A 2D sheet of MgSn7O8 (Amm2, orthorhombic) (number of layers: 1) was studied in sX-LDA, where its theoretical smallest direct gap equals 3.116 eV.

A (100)-oriented surface of CoPtNi2 (I4/mmm, tetragonal) (film thickness 3.6 Å) was studied in HSE, where its average DOS within approximately ±0.2 eV of the Fermi level equals 0.234 states/eV per atom, its near-EF spin polarization equals 17.65 % and its largest on-site spin moment equals 2.477 Bohr magnetons.

Within r²SCAN, the (010) surface of Sr2Ag2Ge (C2/c) (8.9 Å film) is found to have a surface energy per unit area of 0.73 J/m2.

A neutral chromium-site vacancy (site 2 of 3) in NbCrCo (Amm2, orthorhombic) (36-atom supercell) was studied in r²SCAN, where its average outward relaxation of the first-neighbor shell around the defect equals -0.039 angstrom and its maximum atomic displacement in the host lattice equals 0.071 angstrom.

The (010) surface of CoPt2Cu4 (Immm) (7.2 Å film) was studied in r²SCAN, where its average DOS within approximately ±0.2 eV of the Fermi level equals 0.459 states/eV per atom, its near-EF spin polarization equals -26.39 % and its largest on-site spin moment equals 2.258 Bohr magnetons.

La2AsSb (P4/mmm) was studied in r²SCAN+D3(BJ)-ATM, where its cell volume per atom equals 32.2 Å^3/atom.

A boron substitutional on oxygen in MgZr3O (Pm-3m, cubic) (1 out of 8) was studied in MACE-MPA-0 (machine-learned potential), where its substitution energy E_sub equals 4.96 eV.

Within HSE, a neutral silver-on-tin antisite defect (6-fold site) in AgTlSn2Cl6 (P1, triclinic) (30-atom supercell, referenced to the pure elements) (remark: doubtful: it includes the strain energy of another functional's geometry) is found to have an E_f of 1.88 eV.

Within MS-B86bl, PdPtNi6B4 (Amm2, orthorhombic) is found to have an average DOS within approximately ±0.4 eV of the Fermi level of 0.597 states/eV per atom.

A neutral In vacancy in Ba9In4 (P-1) (26-atom cell) was studied in GGA-PBEsol, where its average DOS within approximately ±0.4 eV of the Fermi level equals 1.131 states/eV per atom.

Within r²SCAN-L, WMo2Cr (F-43m, cubic) (remark: doubtful: the moment doesn't fit the electron count, so bands are partly filled on this k-mesh) is found to have a largest on-site spin moment of 0.325 Bohr magnetons.

Within r²SCAN, an aluminum substitutional on indium in CsCl-type RhIn (Pm-3m, cubic) (1 out of 16) is found to have an average DOS within approximately ±0.4 eV of the Fermi level of 0.483 states/eV per atom.

Within r²SCAN, HfPdIn (P-62m, hexagonal) is found to have an enthalpy of formation of -0.60 eV atom⁻¹.

A (11-20)-oriented surface of In3AlN3P (P3m1, trigonal) (film thickness 7.1 Å) was studied in r²SCAN, where its ionisation energy equals 5.14 eV.

Cd substituting for Sn (site 5 of 5) in Y2Rh3Sn5 (P21) (1 in 20) was studied in HSE, where its average DOS within approximately ±0.4 eV of the Fermi level equals 0.352 states/eV per atom.

A (10-11)-oriented surface of Ba2SeH2 (P-3m1, trigonal) (film thickness 10.4 Å) was studied in HSE, where its geometric slab thickness excluding atomic radii equals 9.486 angstrom and its minimum atomic pair distance r_min equals 2.453 angstrom.